First-principles data

Crystal; Symmetry; Case; Functional; Remark; Result; experiment
Y2O3; R-3c; (0001) surface, 10.0 Å film; WC; doubtful: it includes the strain energy of another functional's geometry; surface formation energy 1.6 J m⁻²; Y2O3 (cubic, Ia-3): mean surface energy 1.66 J/m² (surface enthalpy)
ScSn₃; P6₃/mmc; Sc-site Lu, x_Lu = 25%; rSCAN; -; near-Fermi-level density of states (DOS, window half-width ≈ 0.4 eV) 0.522 states/eV per atom; -
TaAs (tantalum arsenide); P6̄m2; (112̄0) face, film 11.8 angstroms in thickness; DFT-PBEsol; -; "mean NN distance 2.585 Å; film thickness t from the outermost nuclear positions 10.76 Å; minimum atomic pair distance r_min 2.551 Å"; -
Pb₃SnO₄; Pm; -; PBE0@PBE; -; computed smallest direct gap 3.012 eV; -
CoCuAl2; P4/mmm; -; DFT-PBEsol; -; magnetic moment per atom 0.0 μ_B/atom; -
TaMoCN; P6̄m2; -; DFT-r2SCAN; -; heat of formation -0.6 eV atom⁻¹; -
K₂NbBiO₆; Fm3̄m; -; HSE06@PBE; doubtful; computed widest gap in the density of states around EF 1.779 eV; -
TaNb3; Fm-3m; -; DFT-PBE; -; "near-Fermi-level density of states (DOS, window half-width ≈ 0.4 eV) 1.394 states/eV per atom; alloy formation energy referenced to the Im3̄m phases of tantalum and niobium -1.175 meV atom⁻¹"; -
antifluorite sodium oxide (111); -; film 9.6 angstroms in thickness; DFT (LDA); -; IP 3.4 eV; -
ordered Bi₂Te₀.₅Se₂.₅; R3m; -; PBE+D3(BJ); doubtful: the gap is so narrow that the bands may be crossed or inverted; computed E_gap 0.1 eV; -
SnSSe; P3m1; freestanding sheet, 2 monolayers; PBE+D3; -; electron affinity χ 5.7 eV; -
YAlO3; R-3c; (11-20) surface, 5.3 Å film; DFT (LDA); -; IP 6.5 eV; -